- interstitial hydrogen in amorphous indium gallium zinc oxide (In:Ga:Zn = 2:2:1), Fermi level at the conduction band edge, relative to ½H$_2$: HISS (remark: a learned potential made the glass; the activation energy is too high, to judge by measurements) standard deviation over samples of the lowest formation energy plus long-range migration barrier (charge +1) 0.07 eV